Formula & Space group & System & Functional & Remark & Defect formation energy [eV] \\
\hline
ordered ZnSe$_{0.25}$Te$_{0.75}$ & P$\bar{4}$3m, cubic & Te$_\text{i}^{0}$ center, 32-atom cell, from the pure elements & HSE06 hybrid DFT & doubtful: it includes the strain energy of another functional's geometry & 2.48 \\
Ag$_{7}$Sn & Fm$\bar{3}$m, cubic & Ag$_\text{i}^{0}$ center, 32-atom cell, Sn-rich & HSE06 hybrid DFT & doubtful: it includes the strain energy of another functional's geometry & 3.31 \\
ThOHCl & R-3m & neutral O vacancy, 32-atom cell, from the pure elements & r2SCAN+D3(BJ) & - & 6.48 \\
MgIr$_{3}$ & I4/mmm, tetragonal & V$_\text{Ir}^{0}$ center (site 1 of 2), 32-atom cell, Ir-rich & DFT (PBEsol) & - & 2.26 \\
titanium(IV) sulfide (TiS$_{2}$) & I4/m, tetragonal & V$_\text{S}^{0}$ center (site 1 of 2), 36-atom cell, Ti-rich & DFT-LDA & doubtful: it includes the strain energy of another functional's geometry & -0.06 \\
ordered HfSe$_{1.5}$Te$_{0.5}$ & P2/m, monoclinic & O$_\text{i}^{0}$ center, 24-atom cell, from the pure elements & rVV10 & - & -2.38 \\
orthorhombic AgLa$_3$N & Cmcm, orthorhombic & neutral lanthanum vacancy defect (14-fold site), 30-atom cell, from the pure elements & r2SCAN meta-GGA & doubtful: it includes the strain energy of another functional's geometry & 1.78 \\
Rh$_{2}$Sb & Pnma, orthorhombic & V$_\text{Rh}^{0}$ center (site 2 of 2), 24-atom cell, Rh-rich & DFT (PBEsol) & - & 0.55 \\
AgAl7 & P4/mmm & neutral Ag-on-Al antisite (site 3 of 4), 32-atom cell, Al-rich & DFT-LDA & doubtful: it includes the strain energy of another functional's geometry & 0.05 \\
Na$_{3}$NbS$_{2}$Se$_{2}$ & Fmm2, orthorhombic & Se$_\text{Nb}^{0}$ center, 32-atom cell, from the pure elements & HSE06 hybrid DFT & - & 4.60 \\
HfZrV4 & F-43m & neutral V-on-Zr antisite, 24-atom cell, from the pure elements & DFT (PBEsol) & - & 0.37 \\
SrIn5 & P6/mmm & neutral O interstitial, 36-atom cell, Sr-rich & r2SCAN+rVV10 & doubtful & -2.95 \\
SrNbO3 & I4/mcm & neutral H interstitial, 30-atom cell, from the pure elements & optB88-vdW & doubtful: it includes the strain energy of another functional's geometry & 1.13 \\
MoCo$_{4}$Pt & F$\bar{4}$3m, cubic & Mo$_\text{Pt}^{0}$ center, 24-atom cell, from the pure elements & WC & doubtful: it includes the strain energy of another functional's geometry & 0.32 \\
SnSTe & C2, monoclinic & H$_\text{i}^{0}$ center, 24-atom cell, from the pure elements & PET-OMAD-S (machine-learned potential) & - & 0.17 \\
TaNb$_{14}$Rh & P4/mmm, tetragonal & V$_\text{Nb}^{0}$ center (site 4 of 5), 32-atom cell, from the pure elements & vdW-DF2 & doubtful: it includes the strain energy of another functional's geometry & 1.30 \\